compound	space group	measured	functional	result
HfPtNiZn	Imm2	-	r²SCAN	mass per unit volume 13.72 g/cc; nearest-neighbor distance averaged over all atoms 2.691 Å; mean bond length at the Hf site for 8-fold coordination 2.694 Å
rhombohedral lithium nitrate	No. 155	LiNO3 (R-3c): formation enthalpy -483.1 kJ/mol (298 K)	HSE06	formation energy from the elements -0.94 eV atom⁻¹